DFT results

V3CoB4 in Pmm2 was studied in r2SCAN meta-GGA, where its shear modulus equals 208 GPa and its E-modulus equals 499 GPa.
MgI2(0001) grown on AlF3(01-12) was studied in r2SCAN+rVV10 with HSE06 band edges, where its valence band offset of MgI2 with respect to AlF3 equals 6.92 eV and its conduction band offset of MgI2 with respect to AlF3 equals 0.308 eV.
Within r2SCAN+rVV10 with HSE06 band edges, InNbO4(010) grown on InTaO4(010) is found to have a valence band offset of InNbO4 with respect to InTaO4 of -0.00781 eV and a conduction band offset of InNbO4 with respect to InTaO4 of -0.498 eV.
Within r2SCAN+rVV10, Pn-3m Cu2O(111) on P63/mmc MoTe2(0001) is found to have a work of separation of 0.692 J/m^2, a minimum interfacial distance of 2.58 Å and an interfacial dipole shift of 0.556 eV.
Within HSE06+SOC, the HgZnSe (Hg fraction 0.5)/InAlP (In fraction 0.6875) heterojunction, pseudomorphic on InP(110) is found to have a valence band offset of Hg0.5Zn0.5Se with respect to In0.6875Al0.3125P of 0.00124 eV, a calculated bandgap of Hg0.5Zn0.5Se of 0.850 eV and a calculated bandgap of In0.6875Al0.3125P of 1.71 eV.
Within r2SCAN+rVV10 with HSE06 band edges, a Pd3S(001) contact to BeS(110) (remark: this method failed a lab check: a barrier's change between two metals on one substrate) is found to have a Schottky barrier height for electrons of 1.86 eV and a Schottky barrier height for holes of 2.22 eV.
a RuO2(100) contact to BaZrO3(100) was studied in r2SCAN+rVV10 with HSE06 band edges (remark: this method failed a lab check: a barrier's change between two metals on one substrate), where its Schottky barrier height for electrons equals 2.57 eV and its Schottky barrier height for holes equals 2.11 eV.
the β-(In0.125Ga0.875)2O3/β-(Al0.125Ga0.875)2O3 heterojunction, pseudomorphic on β-Ga2O3(−201) was studied in a dielectric-dependent hybrid+SOC, where its conduction band offset of β-(Al0.125Ga0.875)2O3 with respect to β-(In0.125Ga0.875)2O3 equals 0.208 eV, its calculated bandgap of β-(In0.125Ga0.875)2O3 equals 4.87 eV and its calculated bandgap of β-(Al0.125Ga0.875)2O3 equals 5.25 eV.